DFT results

[ωB97M-V//ωB97X-D3(BJ)] gaseous Cr(CO)5(OH2), name: aquapentacarbonylchromium: Cr 3d share of the orbital emptied by vertical ionization = 70 %, O 2p share of the orbital emptied by vertical ionization = 17 %, C 2p share of the orbital emptied by vertical ionization = 10 %, root-mean-square radius of the orbital emptied by vertical ionization = 1.6 Å